Calculated properties

The step along [1-11] on the (110) surface of tungsten (W) (space group Im-3m, #229) (unreconstructed, monatomic step, from vicinal (6 5 -1), terrace width 14.2 Å) was studied in RPBE on rescaled PBEsol geometries (remark: the same calculation in r2SCAN+rVV10 missed its lab check), where its step energy per repeat unit along the edge equals 495 meV and its step energy per unit length equals 178.8 meV/Å.

Within RPBE on rescaled PBEsol geometries, the step along [010] on the Al-ended (100) surface of nickel monoaluminide (NiAl) (space group Pm-3m, #221) (one-layer step without reconstruction, taken from a (501) vicinal with 14.3 Å terraces, most stable PBEsol edge at the centre of the chemical potential window, lowest coordination at Al (CN 8), 0.5 fewer Al per period along the step than bulk and terraces account for) (remark: the same calculation in r2SCAN+rVV10 missed its lab check; not converged with the slab's thickness or the k-mesh; the unreconstructed terrace may be unstable against steps) is found to have a ledge energy per edge period with μ at the mean of its pure-element bounds of -84 meV, a formation energy per unit length of step edge (chemical potentials centered between the pure-element bounds) of -28.7 meV/Å, a formation energy per step period at the chemical potential of elemental nickel of -406 meV and a formation energy per step period at the chemical potential of elemental aluminum of 238 meV.

Within r2SCAN+rVV10 on rescaled PBEsol geometries, the step along [011] on the Al-ended (100) surface of ruthenium aluminide (RuAl) (space group Pm-3m, #221) (stoichiometric step of single-layer height, not reconstructed, (2 -1 1) vicinal model, terrace width = 4.2 Å, energetically preferred edge termination (PBEsol, midpoint chemical potentials), lowest edge coordination number 6 at Al) (remark: this method missed its lab check) is found to have a step energy per repeat unit along the edge of 1509 meV and a step energy per unit length of 357.9 meV/Å.

The step along [1-11] on the (110) surface of Mo (space group Im-3m) (unreconstructed, one layer high, from the vicinal (5 4 -1) surface with terraces 11.5 Å wide) was studied in RPBE on rescaled PBEsol geometries (remark: the same calculation in r2SCAN+rVV10 missed its lab check), where its step energy per repeat unit along the edge equals 388 meV and its step energy per unit length equals 141.3 meV/Å.